First-principles data

formula & symmetry & system & theory & formation enthalpy [eV] \\
\hline
La2Rh3ZnP4 & #115 & neutral V_P (site 2 of 3), supercell size: 30 atoms, reference: pure elements & PET-OMat-S (machine-learned potential) & 1.7 \\